HSE run on Zn6S3Se2Te [C222], neutral S vacancy (site 1 of 2), 24-atom cell, from the pure elements finished: defect formation energy = 3.8 eV
mBEEF run on Zr₂Ti₂NbN₅ [R3m], neutral Nb-on-Zr antisite defect (site 2 of 2), supercell size: 40 atoms, reference: pure elements (remark: doubtful: it includes the strain energy of another functional's geometry) finished: defect formation energy = 1.3 eV
GGA-PBEsol run on La2Pd2Bi [P4/mbm], neutral Bi-on-Pd antisite, 30-atom cell, from the pure elements finished: defect formation energy = 0.7 eV
PET-OMat-S (machine-learned potential) run on K2Na2SSe [P4mm], neutral K vacancy (13-fold site), 24-atom cell, from the pure elements finished: defect formation energy = 2.4 eV
r²SCAN run on HfZrTiPd₂Ni₂As₄ [Pm], neutral Hf-site vacancy, supercell size: 44 atoms, reference: pure elements finished: defect formation energy = 3.3 eV
MACE-MPA-0 (machine-learned potential) run on Ca2PdCu4Ge3 [P-4m2], neutral Ge vacancy (5-fold site), 30-atom cell, from the pure elements finished: defect formation energy = 0.9 eV
HSE run on Cu₃NbSe₃Te [R3m], neutral Te-site vacancy, supercell size: 32 atoms, reference: pure elements (remark: doubtful: it includes the strain energy of another functional's geometry) finished: defect formation energy = 3.3 eV
r²SCAN run on K₂Li₂PbO₄ [C2/m], neutral K-site vacancy, supercell size: 27 atoms, reference: pure elements finished: defect formation energy = 3.8 eV
LDA run on CdHg2ZnTe4 [P-4m2], neutral Cd-on-Zn antisite, 32-atom cell, from the pure elements finished: defect formation energy = 0.1 eV
optB88-vdW run on BaSrZn₂SiSn [P3m1], neutral Zn self-interstitial, supercell size: 24 atoms, reference: pure elements (remark: doubtful: it includes the strain energy of another functional's geometry) finished: defect formation energy = 0.7 eV
r²SCAN run on NbPt [P4/mmm], neutral O interstitial defect, 32-atom cell, Nb-rich growth conditions finished: defect formation energy = -1.6 eV
r²SCAN run on AgSn4Sb5 [I4/mmm], neutral Ag-on-Sn antisite (site 1 of 2), 50-atom cell, from the pure elements (remark: doubtful: the cells may differ in a second way, such as a distortion that only some of them made, so their differences needn't come from the stated change) finished: defect formation energy = 0.2 eV
PET-OMAD-S (machine-learned potential) run on Pt₅Al [P4/mmm], neutral Al-site vacancy, 54-atom cell, Al-rich growth conditions finished: defect formation energy = 2.6 eV
HSE run on Cs₄AsI [R-3m], neutral As-site vacancy, supercell size: 24 atoms, reference: pure elements (remark: doubtful: it includes the strain energy of another functional's geometry) finished: defect formation energy = 2.0 eV
HSE run on Sn₃Ge₂Si₃ [P3m1], neutral Ge self-interstitial, supercell size: 32 atoms, reference: pure elements (remark: doubtful: it includes the strain energy of another functional's geometry) finished: defect formation energy = 3.2 eV
r²SCAN run on Cs₂NaAsBr₆ [Fm-3m], neutral Na self-interstitial, supercell size: 30 atoms, reference: pure elements finished: defect formation energy = -0.2 eV
r²SCAN run on LaRhSn5 [P4/mmm], neutral Sn vacancy (12-fold site), 28-atom cell, from the pure elements (remark: doubtful) finished: defect formation energy = 0.1 eV
SCAN+rVV10 run on Pd₂AgSe₄ [Fd-3m], neutral Ag-on-Se antisite defect, supercell size: 56 atoms, reference: pure elements (remark: doubtful: it includes the strain energy of another functional's geometry) finished: defect formation energy = 1.2 eV
HSE run on HfSn₂GeO₈ [Cm], neutral Hf self-interstitial, supercell size: 36 atoms, reference: pure elements (remark: doubtful) finished: defect formation energy = -4.2 eV
r²SCAN run on Hf2ZnC [R-3m], neutral Hf vacancy, 28-atom cell, from the pure elements finished: defect formation energy = 5.0 eV
optPBE-vdW run on RuNiCu8Al2 [P3m1], neutral Al vacancy (next to 8 Cu), 36-atom cell, from the pure elements (remark: doubtful) finished: defect formation energy = 1.2 eV
HSE06+D3(BJ) run on SnPt₂S₂Se₄ [P3m1], neutral Se-site vacancy (site 4 of 4), supercell size: 36 atoms, reference: pure elements (remark: doubtful: it includes the strain energy of another functional's geometry) finished: defect formation energy = 2.5 eV
HSE run on La₂NiIn₁₀ [I4/mmm], neutral La-site vacancy, supercell size: 26 atoms, reference: pure elements (remark: doubtful: it includes the strain energy of another functional's geometry) finished: defect formation energy = 2.2 eV
HSE run on Ge₃Si₇C₂ [P3m1], neutral Ge-on-Si antisite defect (site 1 of 7), supercell size: 36 atoms, reference: pure elements (remark: doubtful: it includes the strain energy of another functional's geometry) finished: defect formation energy = 0.2 eV
HSE run on Ta₂V₃Co [R-3m], neutral vanadium-site vacancy, supercell size: 24 atoms, reference: pure elements (remark: doubtful: it includes the strain energy of another functional's geometry) finished: defect formation energy = 2.7 eV
PET-OMat-S (machine-learned potential) run on HfW₂C₂ [R-3m], neutral W self-interstitial, supercell size: 35 atoms, reference: pure elements finished: defect formation energy = 5.9 eV
GGA-PBEsol run on Ti4CoCu3 [I4mm], neutral Ti vacancy (site 2 of 3), 32-atom cell, from the pure elements finished: defect formation energy = 2.5 eV
PET-OMAD-S (machine-learned potential) run on ScHfN [P3m1], neutral Sc vacancy, 27-atom cell, from the pure elements finished: defect formation energy = 3.3 eV
HSE run on Y₆FeIn₂ [P-62m], neutral Y-site vacancy (14-fold site), supercell size: 27 atoms, reference: pure elements (remark: doubtful: it includes the strain energy of another functional's geometry) finished: defect formation energy = 1.2 eV
r²SCAN run on Ta₆NbVC₄ [P3m1], neutral vanadium self-interstitial, supercell size: 48 atoms, reference: pure elements finished: defect formation energy = 3.4 eV
r2SCAN+rVV10 run on NbWMo₂Se₈ [Imm2], neutral Se-site vacancy (site 3 of 4), supercell size: 24 atoms, reference: pure elements finished: defect formation energy = 3.4 eV
r2SCAN+D3(BJ) run on Zr₂TiMo₃N₆ [P312], neutral Mo-site vacancy (site 2 of 3), supercell size: 36 atoms, reference: pure elements finished: defect formation energy = 2.9 eV